Simulation summary

Task: estimate the r2SCAN+rVV10 result for the Cmce Ga (111)/Imm2 Cu2GeTe3 (010) interface.
Answer: work of separation 0.904 J/m², shortest nearest-neighbour distance across the interface 2.47 Å and contact potential difference Φ(Ga) − Φ(Cu2GeTe3) -0.309 eV

Task: estimate the r2SCAN+rVV10 with HSE06 band edges result for R-3m RbLuS2 (0001) on top of F-43m GaP (111)B.
Answer: valence band offset (RbLuS2 relative to GaP) 0.290 eV and conduction band offset (RbLuS2 relative to GaP) 1.31 eV

Q: What does r2SCAN+rVV10 with HSE06 band edges give for monolayer SnS2 on Mo(111) (remark: the sheet didn't stay whole; this method failed a lab check: a barrier's change between two contacts, against spectra)?
A: The Schottky barrier Φn is 0.922 eV and the Schottky barrier Φp is 1.54 eV.

Task: estimate the r2SCAN+rVV10 result for P-31m CdAs2O6(10-10) on R-3m Cs2O(0001).
Answer: work of separation 0.851 J/m², shortest nearest-neighbour distance across the interface 2.97 Å and interface dipole Δ 4.78 eV

Task: estimate the r2SCAN+rVV10 result for the Fm-3m CoSi2 (111)/P-3m1 BaMg2P2 (0001) interface.
Answer: shortest nearest-neighbour distance across the interface 2.32 Å and interface dipole Δ 2.16 eV

Q: What does r2SCAN+rVV10 with HSE06 band edges give for a vertical SnS2/PbI2 heterostructure of monolayers (remark: this method failed a lab check: barrier for holes)?
A: The valence band offset (PbI2 relative to SnS2) is 0.582 eV.

Q: What does r2SCAN+rVV10 with HSE06 band edges give for P-3m1 TiSe2(0001) on C2/m Sc2Si2O7(110) (remark: this method failed a lab check: a barrier's change between two metals on one substrate)?
A: The Schottky barrier Φn is 3.34 eV and the Schottky barrier Φp is 3.04 eV.

Q: What does r2SCAN+rVV10 give for the Fm-3m NiSi2 (111)/P-3m1 HfS2 (0001) interface (remark: this method failed a lab check: work of separation)?
A: The work of separation is 0.881 J/m².

Q: What does r2SCAN+rVV10 with HSE06 band edges give for the Pm-3m LaZn (100)/Pnma GeSe (100) contact, lattice match 3 (remark: this method failed a lab check: a barrier's change between two metals on one substrate)?
A: The Schottky barrier Φn is 0.218 eV and the Schottky barrier Φp is 1.11 eV.

Task: estimate the r2SCAN+rVV10 with HSE06 band edges result for Pna2_1 MgGeN2 (010) on top of P6_3/mmc MoSe2 (0001).
Answer: valence band offset (MgGeN2 relative to MoSe2) -1.19 eV and conduction band offset (MgGeN2 relative to MoSe2) 1.58 eV

Task: estimate the HSE06 with r2SCAN's spin-orbit shift result for PtSeS on GaSe.
Answer: computed bandgap of GaSe 2.98 eV and computed bandgap of PtSeS 2.11 eV

Q: What does DFT (r2SCAN) give for the Cu/Ge (110) metal-semiconductor junction?
A: The interface energy is 0.967 J/m².